Computed values

ordered Sr$_{0.5}$Ca$_{0.5}$AuAs (space group Pmma, no. 51) / DFT (r2SCAN) / computed electronic band gap 0.00 eV
BaFe6O10 (space group F23) / r²SCAN+U / computed electronic band gap 2.83 eV
ordered Cs$_{1.5}$Rb$_{0.5}$O$_3$ (space group R$\bar{3}$c, no. 167) / r²SCAN+rVV10 / computed electronic band gap 0.00 eV
In$_4$O$_5$W (space group P4/nmm, no. 129) / DFT (r2SCAN) / computed electronic band gap 0.00 eV
B$_3$Ni$_4$ (space group C2/c, no. 15) / DFT (r2SCAN) / computed electronic band gap 0.00 eV
MgMn2Te3 (space group P4/nmm) / hybrid DFT (HSE06) / computed electronic band gap 0.78 eV
BeMn$_3$Nb$_3$PSi (space group P$\bar{6}$, no. 174) / DFT (r2SCAN) / computed electronic band gap 0.00 eV
CuF (space group Cmcm, no. 63) / r²SCAN+U / computed electronic band gap 0.63 eV